Simulation summary

## gaseous HNO3, name: nitric acid
ωB97X-D3(BJ) results
shortest nitrogen–oxygen bond length: 1.188 angstrom
longest bonded N–O distance: 1.387 angstrom
length of the O–H bond: 0.971 angstrom